PBEsol+D4 gives wurtzite InSb (P63mc, no. 186) a ΔH_f of -0.02 eV atom⁻¹. As measured, InSb (zincblende, F-43m) has a formation enthalpy of -30.5 kJ/mol (300 K).

DFT (PBE) gives TaNb2SbO10 (P4mm, no. 99) (remark: doubtful: it includes the strain energy of another functional's geometry) a ΔH_f of -2.19 eV atom⁻¹.

DFT (PBEsol) gives Ta3NbSe10 (Cm, no. 8) a ΔH_f of -0.37 eV atom⁻¹.

DFT (PBEsol) gives La2FeAlO6 (P4/mmm, no. 123) a ΔH_f of -2.93 eV atom⁻¹.

rSCAN predicts that BaSrHf2O6 (R3m, no. 160) (remark: doubtful) has a ΔH_f of -3.74 eV atom⁻¹.

DFT (PBEsol) predicts that Al3In2As3Sb2 (Cm) has a ΔH_f of -0.21 eV atom⁻¹.

DFT (PBE) predicts that MgCdZn2S4 (Amm2) (remark: doubtful: it includes the strain energy of another functional's geometry) has a ΔH_f of -0.84 eV atom⁻¹.

DFT (PBE) gives TaNbW2 (C2/m, no. 12) (ordering with C2/m symmetry, 67% of pairs unlike) a ΔH_f of -0.06 eV atom⁻¹.

SevenNet-0 (machine-learned potential) predicts that Zr4CrC2N3 (I4/mmm, no. 139) has a ΔH_f of -1.09 eV atom⁻¹.

AM05 gives SbPt7 (Fm-3m, no. 225) a ΔH_f of -0.12 eV atom⁻¹.

DFT (r2SCAN) gives a two-dimensional (2D) nanosheet of ZrSSe a ΔH_f of -1.69 eV atom⁻¹.

rVV10 gives hexagonal Ge2Sb2Te5 a ΔH_f of -0.11 eV atom⁻¹. Measurements on Ge2Sb2Te5 (P-3m1) find a formation enthalpy of -96.16 kJ/mol (layered tetradymite-like, 298 K, silver-saturated, extrapolated from 455-505 K, EMF of galvanic cells).

DFT (PBE) gives Hf6Mn16Si7 (Fm-3m, no. 225) a ΔH_f of -0.46 eV atom⁻¹.

DFT (r2SCAN) predicts that Zr2Cd (I4/mmm, no. 139) (remark: doubtful: it includes the strain energy of another functional's geometry) has a ΔH_f of -0.13 eV atom⁻¹.

DFT (PBEsol) predicts that InGaNAs (P3m1, no. 156) has a ΔH_f of -0.11 eV atom⁻¹.

RPBE predicts that BaAl2SnO6 (R32, no. 155) (remark: doubtful: it includes the strain energy of another functional's geometry) has a ΔH_f of -2.26 eV atom⁻¹.

LAK gives PbCdZrTe4 (R3m) (remark: doubtful: it includes the strain energy of another functional's geometry) a ΔH_f of -0.48 eV atom⁻¹.

MACE-MPA-0 (machine-learned potential) predicts that NaLaHf2O6 (Amm2, no. 38) has a ΔH_f of -3.42 eV atom⁻¹.

PBE+D3(BJ) predicts that AlB5P6 (P-6m2, no. 187) has a ΔH_f of 0.35 eV atom⁻¹.

MACE-MPA-0 (machine-learned potential) predicts that SnSi7C8 (P3m1) has a ΔH_f of -0.09 eV atom⁻¹.

r2SCAN+rVV10 predicts that Al3As2Sb (P3m1) has a ΔH_f of -0.44 eV atom⁻¹.

revPBE predicts that YBi2 (Cmce, no. 64) (remark: doubtful: it includes the strain energy of another functional's geometry) has a ΔH_f of -0.53 eV atom⁻¹.

r2SCAN+rVV10 predicts that PdAg3Sn4 (P2/m, no. 10) (remark: doubtful: it includes the strain energy of another functional's geometry) has a ΔH_f of -0.08 eV atom⁻¹.

vdW-DF-cx predicts that Ba2OCl2 (Ibam, no. 72) has a ΔH_f of -2.98 eV atom⁻¹.

PBE+D3(BJ) gives InSbSeTe2 (R3m, no. 160) a ΔH_f of -0.25 eV atom⁻¹.

PET-OMat-S (machine-learned potential) gives MnPtS2 (C2/m) a ΔH_f of -0.37 eV atom⁻¹.

PBE+D3(BJ) predicts that TlGaSeTe (R3m, no. 160) has a ΔH_f of -0.19 eV atom⁻¹.

DFT (PBE) predicts that ZrSiGe2 (Amm2) has a ΔH_f of -0.09 eV atom⁻¹.

MACE-MPA-0+D3(BJ) (machine-learned potential) gives Sc3TaO7 (C2221, no. 20) a ΔH_f of -3.49 eV atom⁻¹.

DFT (PBEsol) predicts that RbCs4Cl3Br2 (P4/mmm, no. 123) has a ΔH_f of -2.19 eV atom⁻¹.

PET-MAD-S 1.6 (machine-learned potential) gives In2GaSb3 (P3m1, no. 156) a ΔH_f of -0.22 eV atom⁻¹.

DFT (LDA) gives K5NaTe3 (P-62m) a ΔH_f of -0.87 eV atom⁻¹.